DFT results

PBEsol ΔSCF on r²SCAN+rVV10 geometries predicts that a surface Cu atom (bonded to 9 Cu, and to Ti of the adsorbate; level with the adsorbate-free surface's top heavy atom; Cu-Cu 2.46 to 2.54 Å, Cu-adsorbate Ti 2.61 Å; one of 2 alike) beside the adsorbed product of the step Ti(NMe2)3* → Ti(NMe2)2* + NMe2* (earlier: Ti(NMe2)4 dissociates at its bond to NMe2) on clean (111) surface of copper (areal coverage of 1.14 per square nanometer) (remark: its lab check passed, but had no case like this; the product may have lower forms) has a binding energy of the Cu 2p3/2 photoemission line (zero at the Fermi level, calibrated using one measured line) of 932.80 eV and a XPS chemical shift of Cu 2p3/2 from the substrate component of -0.01 eV.